Simulation summary

## B2 CoGa [Pm3̄m, #221]
r²SCAN results
width of the hyperbolic range of photon energy: 0.00 eV
chroma C*: 6
lightness L*: 74
redness a*: 0.00
yellowness b*: 6
least plasma energy over polarisations: 3.57 eV

## triclinic calcium magnesium titanium nitride Ca₃MgTiN₄ [P1̄, #2]
an independent-particle absorption spectrum (r²SCAN, shifted to HSE06's gap) results
birefringence at 589 nm: 0.092
refractive index at 589 nm: 2.50
theoretical height of the onset of absorption above the band gap: 0.31 eV

## Ca2Ag [Pnma]
r²SCAN+rVV10 results
width of the clear window above the lowest plasmon: 0.00 eV
width of the hyperbolic range of photon energy: 0.00 eV
chroma C*: 5
lightness L*: 88
redness a*: 0.00
yellowness b*: 5

## hexagonal Nb-Os compound NbOs₃ [P6₃/mmc, #194]
r²SCAN results
density: 18.49 g/cm³
energy above competing phases: 65 meV/atom
cohesive energy: 7.78 eV/atom
states at Fermi level: 1.14 per eV per atom

## C15 ThIr₂
r²SCAN results
net magnetic moment: 0.00 μB per atom

## tetragonal Na-Sn-Bi compound Na₂SnBi [P4/mmm, #123]
GGA-PBEsol results
theoretical band gap: 0.00 eV

## Zr5Os [P-3m1]
a learned potential, which relaxed it where DFT didn't results
volume, as a learned potential alone relaxes it: 20.40 Å³ per atom
formation energy, as a learned potential alone relaxes it: -0.090 eV per atom
energy above rivals, as a learned potential alone relaxes it: 107 meV per atom

## Li2SnSb [Fm-3m]
r²SCAN results
net magnetic moment: 0.00 μB per atom

## rhombohedral calcium titanium tin oxide Ca₂TiSnO₆ [R3, #146]
r²SCAN results
volume: 11.9 Å³ per atom

## rhombohedral rubidium scandium telluride RbScTe₂ [R3̄m, #166]
r²SCAN, of the electrons alone, at long wavelengths results
refractive index: 2.623
birefringence: 0.546

## pyrochlore Ho₂Zr₂O₇
r²SCAN results
static dielectric constant: 44.6

## rhombohedral lithium praseodymium bromide Li₂PrBr₃ [R3m, #160]
PBEsol, fully quasi-harmonic results
mean linear thermal expansion at 300 K in the full quasi-harmonic approximation by PBEsol: 40.2 10⁻⁶/K

## NaGaPb2 [C2221]
r²SCAN+rVV10 results
formation energy: -0.08 eV per atom

## TiS2 [R-3m]
r²SCAN+D4 results
theoretical band gap: 0.20 eV
measured: TiS2 (1T, P-3m1): band gap 0.17 eV

## BaCuPb [P63/mmc]
r²SCAN results
volume: 31.3 Å³ per atom

## orthorhombic sodium lithium molybdenum oxide NaLiMoO₄ [I2₁2₁2₁, #24], no spin
r²SCAN results
theoretical least direct gap: 4.61 eV